DFT results

compound  system  theory  remark  σn at ε = 17.25% [GPa]  σn at ε = 18% [GPa]
fcc Cu Σ5(210)[001] symmetric tilt grain boundary with substitutional Ni  1 Ni atom per 0.14 nm² of GB, loaded normal to the GB at 0 K, lateral dimensions fixed, 30-site bicrystal, minimum width 3.6 Å, GB spacing 12 Å, strain relative to the clean bicrystal length, tension positive  RPBE  the boundary hardly binds this guest, so it's unlikely to reach this coverage; not fully relaxed  9.5  9.4